DFT results

cyclic C(CHCH)CHCHCHCH adsorbed on the Rh(111) surface | rev-vdW-DF2 | shortest adsorbate-to-substrate C–Rh bond distance 2.01 Å | longest carbon-carbon bond length in the adsorbate 1.48 Å